When AlAuC2Mn4 [P-6m2] is calculated with r2SCAN, the Mn 3d partial density of states at the Fermi level per eV per Mn atom is 0.26, the Au 5d partial density of states at the Fermi level per eV per Au atom is 0.021, the Al 3p partial density of states at the Fermi level per eV per Al atom is 0.045 and the C 2p partial density of states at the Fermi level per eV per C atom is 0.039. When indium titanate [Cmcm] is calculated with r2SCAN shifted to the HSE06 gap, the refractive index na at 589 nm is 2.05, the index of refraction for b-polarized light (589 nm) is 2.10 and the RI at 589 nm (along c) is 2.11. We ran r2SCAN on Cu4Ni4Rh [I4/mmm] and found that its absorption cross section per unit volume of a small sphere in water from 400 to 700 nm is 17 μm²/μm³ and its absorption cross section per unit volume of a small sphere in water from 700 to 1350 nm is 3.3 μm²/μm³. We ran r2SCAN on Th2OsZn [P21/m] and found that its resistivity–mean free path product along the worst axis is 18.9 ×10⁻¹⁶ Ω m². We ran r2SCAN on K3MnS6Sc2 [C2/m] and found that its effective electron mass in the a direction is 14 m_0 and its me*[010] is 38 m_0. We ran r2SCAN+rVV10 on ClIKLi [P3m1] and found that its electron effective mass is 0.40 m_0. When NiPd4Cu3 [P4/mmm] is calculated with r2SCAN, the stiffness coefficient c11 is 288 GPa, the stiffness coefficient c12 is 69.4 GPa, the stiffness coefficient c13 is 161 GPa, the stiffness coefficient c33 is 199 GPa, the stiffness coefficient c44 is 97.4 GPa and the stiffness coefficient c66 is 14.8 GPa. When O4SrTlV [P2_12_12_1] is calculated with r2SCAN, the n-type DOS effective mass is 4.7 m_0, the electron effective density of states (Nc) at 300 K is 2.5e+20 cm⁻³, the energy of the next conduction band above the lowest one is 0.00 eV, the hole effective mass is 1.8 m_0, the hole density-of-states effective mass is 3.6 m_0 and the Nv at 300 K is 1.7e+20 cm⁻³.